Simulation summary

cubic VAu7 (Fm-3m) by PET-OMat-S (machine-learned potential) → enthalpy of formation 0.06 eV atom⁻¹